First-principles data

monoclinic CdZnSSe (Cm), (001) plane strained biaxially by +1%, remaining dimensions unchanged / DFT-PBEsol / lowest optical phonon frequency at Γ (imaginary shown as negative): 42.56 cm-1
WO3 (Pbcm), -0.75% uniaxial strain along [100] / DFT-PBEsol / lowest optical phonon frequency at Γ (imaginary shown as negative): -68.55 cm-1